An O atom (bonded to 1 In, 1 Ga and 2 Zn; 3.79 Å from the defect) at an O vacancy holding two H (charge 0; as two H on metals; the missing O was bonded to 2 In and 2 Zn; nearest metals Zn at 1.8 Å, Zn at 2.0 Å, In at 2.2 Å, Ga at 3.4 Å and Ga at 3.5 Å) in a-InGaZnO4 obtained at a quenching rate of 270 K ps⁻¹ was studied in r2SCAN (remark: such values missed their lab check; a learned potential made the glass; includes a lasting rearrangement of the glass), where its C_Q(¹⁷O) equals 1.02 MHz and its EFG tensor asymmetry equals 0.47.